First-principles data

We ran r²SCAN on r²SCAN+rVV10 geometries on a C atom (in C5HF6O2; bonded to 3 F and C; C-F 1.33 to 1.38 Å, C-C 1.53 Å) of reacted hexafluoroacetylacetone (enol) (split into C5HF6O2 (on Y) and H (on O)) on fluorinated (111) surface of cubic bixbyite Y$_{2}$O$_{3}$ with 3.1 bridging F atoms per nm² (coverage 0.52 per nm²) (remark: other products may be lower) and found that its Bader charge of C (ground state) is 1.81 e.
We ran r²SCAN on HSE06 geometries on a pair made of a scandium dopant on a hafnium site and a fluorine dopant on an oxygen site in monoclinic HfO$_{2}$ in P2$_{1}$/c, No. 14 (charge -1, spin 1/2, on the O site with 3 Hf at a mean 2.08 Å, about C1 symmetry, nucleus: Hf with 6 O at 2.07 to 2.28 Å and 1 F at 2.19 Å, with the most spin) (remark: hardly checked against measurements for such a metal; the orbital term is left out, and may be large; the isotropic part lacks core polarization) and found that its isotropic ¹⁷⁷Hf hyperfine coupling a is -16.0 MHz and its axial ¹⁷⁷Hf hyperfine coupling b (A∥ = a + 2b) is 5.33 MHz.
We ran r²SCAN ΔSCF on HSE06 geometries on a Si atom (bonded to 3 O at 1.64 to 1.67 Å and 1 Si at 2.63 Å; 1.3 Å from the defect's centre; 3.6 Å into the amorphous SiO2 from the interface at the C face (000-1) of 4H-SiC) at an O vacancy (charge 0; 2.5 Å into the amorphous SiO2 from the interface at the C face (000-1) of 4H-SiC) in a stack of SiO$_{2}$ on the {0001} faces of 4H-SiC (remark: atoms' shifts narrowly missed their lab check; one small model of the interface; the frozen core made Si's shifts 12% too large in test molecules; includes this model's interface dipole) and found that its core-level Si 2p binding-energy shift (relative to the mean line inside the 4H-SiC without the defect) is 1.71 eV.
We ran optB88-vdW//rev-vdW-DF2 on the surface reaction HCOOH(ads) → HCO(ads) + OH(ads) on CO-covered Ir(111) (7.8 CO per nm²) (1.03 nm² cell) (remark: not checked against measurements; the layer rearranges into a higher form than its reference, and a lower one may exist) and found that its reaction energy (each species adsorbed separately) is 0.47 eV.
We ran r²SCAN+rVV10//rev-vdW-DF2 on AlBrCl adsorbed on the ZrAl$_{3}$(110) surface, D0₂₃ structure, Al-terminated (remark: the same calculation in rev-vdW-DF2 missed its lab check) and found that its formation energy (against Al(s), HBr(g), HCl(g) and H2(g)) is -3.58 eV.
We ran ωB97M-V//ωB97X-D3(BJ) on the gas-phase ligand exchange Ti(N(CH3)2)2Cl2 + SiH3N(CH3)2 → Ti(N(CH3)2)3Cl + SiH3Cl and found that its Eckart tunneling factor at the highest transition state (100 °C) is 1, its Eckart tunneling factor at the highest transition state (200 °C) is 1, its Eckart tunneling factor at the highest transition state (300 °C) is 1 and its Eckart tunneling factor at the highest transition state (400 °C) is 1.
When vacancy-assisted potassium migration in Ta$_{2}$AlC in P6$_{3}$/mmc, No. 194 (on Al's site, paired with a vacancy of Al) is calculated with optB86b-vdW on r²SCAN geometries (remark: the same calculation in r2SCAN missed its lab check; diffusion in real samples may be far faster), the activation energy of diffusion with equilibrium vacancies (against bulk Al) is 3.43 eV.
We ran HSE06 ΔSCF on r²SCAN geometries on an O atom (neighbours In at 2.10 Å (which has 5 O), In at 2.11 Å (3 O), In at 2.29 Å (6 O); 2.41 Å from the defect) at an O vacancy (charge 0; the missing O was bonded to 4 In; nearest metals In at 1.7 Å, In at 2.4 Å, In at 2.5 Å, In at 2.8 Å and Zn at 3.7 Å) in amorphous In-Zn oxide (In:Zn = 2:1) (remark: not checked against measurements; a learned potential made the glass; includes a lasting rearrangement of the glass) and found that its core-level O 1s binding-energy shift (relative to its element's mean in the defect-free film) is -0.52 eV.
We ran HSE06-D3(BJ)//r²SCAN+rVV10 on the etch step (*Ge)2SiCl2 + H(g) → (*Ge)SiHCl2 + *Ge• (H• breaking the Si-Ge back bond, from the Si side; once the site has reacted with 1 Cl2) on Si0.5Ge0.5(100)-(2×1), with one Cl on each dimer atom (at a site with one Si that starts bonded to Cl at 2.03, Cl at 2.09, Ge at 2.37 and Ge at 2.43 Å, whose 2.43 Å bond breaks, 1.22 nm² cell) (remark: not checked against measurements; includes the strain of a crowded layer; one random arrangement of the alloy) and found that its adsorption energy before reaction (negative if bound) is -0.03 eV, its reaction energy (from the separated reactants to the product) is -1.61 eV and its reaction energy (from the separated reactants to the product, at the best site found) is -2.23 eV.
When a free film of body-centred tetragonal (P42/mnm) GaN (bare, from bulk and surface energies alone) is calculated with one-shot HSE06 on r²SCAN+rVV10 orbitals and geometries (remark: the same calculation in r2SCAN+rVV10 missed its lab check; rough under about 2 nm), the thickness below which it is more stable than the wurtzite (P63mc) phase (at that phase's density) is 1.6 nm.
When a pair made of a substitutional gallium impurity and a substitutional gold impurity in diamond cubic Si in Fd$\bar{3}$m, No. 227 (in its lowest form at each charge) is calculated with r2SCAN, the relaxation volume (charge -1, Fermi level at the valence band top) is 6.0 Å³, the relaxation volume (charge -1, Fermi level at the conduction band bottom) is 8.8 Å³, the slope of the formation energy with tensile biaxial strain in the (001) plane (charge -1, Fermi level at the valence band top, minimum over orientations) is -93 meV/%, the slope of the formation energy with tensile biaxial strain in the (001) plane (charge -1, Fermi level at the valence band top, maximum over orientations) is -22 meV/%, the slope of the formation energy with tensile strain under uniaxial stress along [110] (charge -1, Fermi level at the valence band top, minimum over orientations) is -118 meV/% and the slope of the formation energy with tensile strain under uniaxial stress along [110] (charge -1, Fermi level at the valence band top, maximum over orientations) is 31 meV/%.
We ran DD-PBE0 on HSE06 geometries on a pair made of a magnesium dopant on an indium site and a hafnium dopant on an indium site in bixbyite In$_{2}$O$_{3}$ (charge +1, spin 1/2, on the In site with 6 O at a mean 2.18 Å and the In site with 6 O at a mean 2.19 Å, about C1 symmetry, nucleus: In with 5 O at 2.09 to 2.19 Å, 2.58 Å from the atom with the most spin) and found that its quadrupole coupling eQVzz/h of ¹¹⁵In is 147 MHz and its net spin on the atom (in its Voronoi cell) is -0.005 electrons.
When the elementary step RhCl(CO)$_{2}$* → Rh(CO)$_{2}$* + Cl* on Si-covered Rh(211) with 3.7 preadsorbed Si atoms per nm² (1.07 nm² cell) is calculated with harmonic transition-state theory on r²SCAN+rVV10//rev-vdW-DF2 (remark: the same calculation in rev-vdW-DF2 missed its lab check on clean surfaces' barriers; a bond is so stretched that an adsorbate may be little more than its pieces; a ligand is bound by another atom than usual; an adsorbed state may be short-lived; it may split as it lands; no saddle, as the path falls straight to the products; the slab's lower magnetic state isn't used; may be too fast, as any rise to the separated fragments isn't counted), the log10 of the forward rate constant in s⁻¹ (200 °C) is 12.6, the log10 of the forward rate constant in s⁻¹ (300 °C) is 12.5 and the log10 of the forward rate constant in s⁻¹ (400 °C) is 12.4.
When a V_O carrying 2 extra F atoms near the amorphous Al$_{2}$O$_{3}$/orthorhombic Hf$_{0.5}$Zr$_{0.5}$O$_{2}$(100) interface (0.0 Å into the amorphous Al2O3 from interface 1) is calculated with HSE06 (remark: one site in one model; a lower structure may be missing; includes a wider rearrangement of the stack; not checked against measurements), the binding energy (positive if bound) relative to 2 free F atoms (charge +2 before and after) is 5.87 eV and the binding energy (positive if bound) relative to 2 free F atoms (Fermi level at the VBM of orthorhombic Hf0.5Zr0.5O2) is 5.87 eV.
We ran PW6B95-D3(BJ)//ωB97X-D3(BJ) on the insertion reaction SiBr$_{4}$ + SiHCl → SiHBrClSiBr$_{3}$ in the gas phase and found that its reaction enthalpy at 298 K is -204.5 kJ/mol.
We ran ωB97M-V//ωB97X-D3(BJ) on the gas-phase dissociation LaCp2(SiH3)⁻ → LaCp(SiH3)⁻ + Cp (remark: not checked against measurements; a ground state's spin is unsure; spin-contaminated) and found that its dissociation energy at 0 K is 4.43 eV.
When adsorbed MoCl$_{4}$ on Mo(321) with preadsorbed Si at 5.4 atoms/nm² (1.11 nm² cell) is calculated with rev-vdW-DF2 (remark: this method missed its lab check on clean surfaces; it may split as it lands), the adsorption energy (negative if bound) is -3.82 eV.
When Y replacing Hf near the interface of an amorphous HfO$_{2}$ layer on amorphous InGaZn$_{4}$O$_{7}$ (0.7 Å into the amorphous HfO2 from interface 1, at a site bonded to 5 O) is calculated with HSE06 (remark: one site in one model; a metastable level; involves a charge at which the stack's own anions bond to each other; this method missed its lab check; includes rebonding), the mass-weighted displacement ΔQ between the charge states (+1/0) is 9.4 amu^½ Å.
We ran CCSD(T)//ωB97X-D3(BJ) on the gas-phase ion-pair formation e⁻ + MoEtCl4 → MoEtCl3⁺ (rearranged) + Cl⁻ + e⁻ (remark: not checked against measurements; some of this molecule's thresholds have a large triples correction) and found that its thermochemical threshold energy at 0 K is 6.81 eV.
We ran harmonic transition-state theory on RPBE//rev-vdW-DF2 on the reaction MoF6* → MoF5* + F* on Si-terminated Mo3Si(110) precovered with 5.2 I per nm² (1.35 nm² cell) (remark: may be too fast, as any rise to the separated fragments isn't counted) and found that its log10 of the forward rate constant in s⁻¹ (200 °C) is 10.2, its log10 of the forward rate constant in s⁻¹ (300 °C) is 10.6 and its log10 of the forward rate constant in s⁻¹ (400 °C) is 10.9.
When the band of the torsion of OH bonded to Si (one mode per cell) at the reacting site after the step Ge-O-H* + HfCl4 → Ge-O-HfCl3* + HCl (earlier: GeCl4 binds at O-H and loses Cl as HCl, then H2O replaces the grafted group's Cl with OH, releasing HCl (three times)) on α-cristobalite SiO2(101) with 4.9 single silanols per nm² (1.6 nm² cell) is calculated with r²SCAN+rVV10 (remark: the product may have lower forms; less sure, as it couples to atoms that were held), the share of the named motion in the band is 69 %.
We ran LAK on r²SCAN geometries on a Ga atom (bonded to 4 O at 1.82 to 1.89 Å) in amorphous In-Ga oxide (In:Ga = 1:1) (defect-free, quenched sample 7) (remark: such values missed their lab check; a learned potential made the glass) and found that its quadrupole coupling C_Q of ⁷¹Ga is 12.8 MHz.
We ran r²SCAN on HSE06 geometries on a chromium dopant on an aluminum site in wurtzite AlN in P6$_{3}$mc, No. 186 (charge -2, spin 5/2, about C3v symmetry, nucleus: N with 3 Al at 1.82 Å and 1 Cr at 2.13 Å, 2.13 Å from the atom with the most spin) (remark: in a test radical the isotropic part was over 25% off the all-electron value) and found that its isotropic ¹⁴N hyperfine coupling a is -0.63 MHz and its axial ¹⁴N hyperfine coupling b (A∥ = a + 2b) is -0.25 MHz.
When PtSe$_{2}$ under SnSSe (S-Sn-Se from the bottom), AbC BaC-stacked bilayer (sites lettered from the bottom, anions in capitals, strained to a common lattice) is calculated with LDA (remark: not checked against measurements), the calculated band gap is 0.31 eV.
When a near-interface O dangling-bond defect (O bonded to two Hf) with additional H in a-HfO$_{2}$/monolayer WS$_{2}$ (1.4 Å into the amorphous HfO2 from interface 2) is calculated with r²SCAN+rVV10 (remark: one site in one model; a lower structure may be missing; not checked against measurements), the binding energy (positive if bound) relative to a free H atom (charge 0 before and after) is 5.26 eV, the binding energy (positive if bound) relative to a free H atom (Fermi level at the VBM of monolayer WS2) is 4.96 eV, the binding energy (positive if bound) relative to a free H atom (Fermi level at mid-gap of monolayer WS2) is 4.10 eV and the binding energy (positive if bound) relative to a free H atom (Fermi level at the CBM of monolayer WS2) is 3.25 eV.
We ran r²SCAN+rVV10 on r²SCAN geometries on an additional rhodium atom in an a-C:H matrix with 36 atomic percent hydrogen (mean over cells' lowest sites) (remark: not checked against measurements; the glass is a bond-switching model) and found that its transition level above valence band (+1/0) is 0.00 eV and its transition level above valence band (0/-1) is 1.90 eV.
We ran r²SCAN molecular dynamics on one impact of a neutral 25 eV Ar atom on clean Al(100) surface (incident along the normal, aimed at a point 0.1 Å from the highest Al atom, on a line that passes 0.10 Å from Al at the top and 1.90 Å from Al 2.1 Å below the top, slab at 0 K, depths below the host's highest atom, negative above it) (remark: one trajectory, not a mean) and found that its kinetic energy of the slab (at 63.2 fs) is 17.14 eV, its kinetic energy of the slab (at 105.3 fs) is 6.37 eV, its kinetic energy of the slab (at 147.7 fs) is 4.75 eV, its kinetic energy of the slab (at 190.6 fs) is 5.02 eV, its kinetic energy of the slab (at 245.1 fs) is 3.34 eV and its kinetic energy of the slab (at 268.5 fs) is 3.70 eV.
When a lead dopant on a zinc site in sphalerite ZnSe (net spin 1 μB at charge +1 and 0 μB at charge 0) is calculated with HSE06 (remark: from an extrapolated curve; such barriers missed their lab check, and real ones can be far lower), the classical capture barrier from the configuration-coordinate curves (electron capture at charge +1) is 0.93 eV.
When GaSb (F-43m) at a substitutional Te doping level of 5.5×10²⁰ cm⁻³ (Sb-site dopant fraction x = 3.12%) (periodic array of neutral dopants, at the undoped r2SCAN+rVV10 lattice, no spin-orbit coupling) is calculated with TASK on r²SCAN geometries (remark: not checked against measurements; the sampled k-points may miss some valleys), the Fermi level above the conduction band edge (undoped host with as many electrons in jellium) is 0.540 eV.
We ran HSE06 on r²SCAN+rVV10 geometries on polar Pca2₁ ZrO$_{2}$ with cation-site fractions of 6.25% Ca and 12.5% Ta (stress-free, one quasi-random Zr26Ta4Ca2O64 cell, uniform polarization reversal with the polar and spacer layers swapping roles) (remark: the band's highest image may be no saddle; another path to the same state is lower) and found that its calculated band gap (at the transition state) is 5.44 eV.
When gallium and phosphorus co-doped tetragonal-phase Hf$_{0.5}$Zr$_{0.5}$O$_{2}$ (P42/nmc), at 3.12% and 3.12% of cation sites, respectively (stress-free, one quasi-random Hf15Zr15GaPO64 cell) is calculated with HSE06 (remark: the same calculation in r2SCAN+rVV10 missed its lab check; the tetragonal cell is distorted, and is tetragonal only on average; linear only in small fields), the mean static permittivity (at fixed strain) is 36.6, the lowest principal static permittivity (at fixed strain) is 21.7, the middle principal static permittivity (at fixed strain) is 41.5 and the highest principal static permittivity (at fixed strain) is 46.6.
When atomic H adsorbed on Al-terminated RuAl(100) precovered with 11.2 H per nm² (1.61 nm² cell) is calculated with rev-vdW-DF2 (remark: this method missed its lab check on clean surfaces; the clean surface's cell may differ in width), the change in adsorption energy from the clean surface (positive if weaker) is -0.04 eV.